When the (40-1) surface plane of tantalum carbide (Ta20C19) (C2/m) is calculated with r²SCAN, the surface energy is 1.7 J/m².

We ran r²SCAN on the (100) surface plane of intermetallic MnRhPdGa (I-4m2) and found that its surface energy is 1.8 J/m².

We ran r2SCAN+rVV10 on the (112) surface plane of hafnium diantimonide (I4/mcm) and found that its surface energy is 1.1 J/m².

We ran r²SCAN on the (14-50) surface plane of intermetallic Ti6Ru7Be (R-3) and found that its surface energy is 2.8 J/m².